Simulation summary

According to rev-vdW-DF2, Al(CH$_{3}$)$_{2}$Cl on Al/Co-terminated CoAl(110) with 14.3 preadsorbed Al atoms/nm² (slab area 0.91 × 10⁻¹⁴ cm² per cell) (remark: it may split as it lands) has a shortest bond from adsorbate Al to surface Al of 2.65 Å, a d$_{min}$(C–Al), adsorbate C to surface Al of 2.15 Å, a d$_{min}$(Cl–Al), adsorbate Cl to surface Al of 2.39 Å, a longest Al–C bond in the adsorbed species of 2.20 Å and an Al-Cl bond length of the adsorbed species of 2.35 Å.